{"compound": "Li3Mg2ReO6", "space_group": "C2/m", "method": "r²SCAN shifted to the HSE06 gap", "E_onset (direct absorption, α = 10/μm) [eV]": 1.82, "photovoltaic efficiency limit of a 0.5 μm film from direct optical transitions [%]": 14.6}
{"compound": "monoclinic IrNa4O8Pd3", "space_group": "C2/m, No. 12", "method": "r2SCAN meta-GGA", "Drude plasma frequency [eV]": 0.25, "r.m.s. Fermi speed [×10⁵ m/s]": 0.79, "resistivity–mean free path product (ρλ) [×10⁻¹⁶ Ω m²]": 705, "ħω_p,min [eV]": 0.12, "largest intraband plasma frequency [eV]": 0.35, "figure of merit ρλ along the optimal transport axis [×10⁻¹⁶ Ω m²]": 386}
{"compound": "tetragonal La2Pd5Si", "space_group": "I4mm, No. 107", "method": "r2SCAN meta-GGA", "real permittivity ε′ at 633 nm": -3.4, "optical dielectric constant (imaginary part, 633 nm)": 15}
{"compound": "HfZr4O", "space_group": "C2/c", "method": "r2SCAN meta-GGA", "main component Vzz of the EFG tensor at Hf [×10²¹ V/m²]": 8.99, "η of the EFG at Hf": 0.02, "magnitude of e²qQ/h at the Hf site [MHz]": 732, "maximum hafnium nuclear quadrupole resonance (NQR) frequency [MHz]": 157, "main component Vzz of the EFG tensor at O [×10²¹ V/m²]": -0.44, "η of the EFG at O": 0.53}
{"compound": "cubic Cu3PS4", "space_group": "P-43m, No. 215", "method": "r2SCAN meta-GGA", "calculated Eg [eV]": 0.0}
{"compound": "monoclinic AgLa6Pt3", "space_group": "P21/m, No. 11", "method": "r2SCAN meta-GGA", "main component Vzz of the EFG tensor at Ag [×10²¹ V/m²]": -4.89, "η of the EFG at Ag": 0.45}
{"compound": "orthorhombic Au6Ca2In3", "space_group": "Cmmm, No. 65", "method": "r2SCAN meta-GGA", "calculated band gap with SOC [eV]": 0.00}
{"compound": "Sc5Mg2NiPd2", "space_group": "P4/mbm", "method": "r2SCAN meta-GGA", "small-sphere absorption in water over the 400–700 nm range [μm²/μm³]": 23, "small-sphere absorption in water over the 700–1350 nm range [μm²/μm³]": 6.1}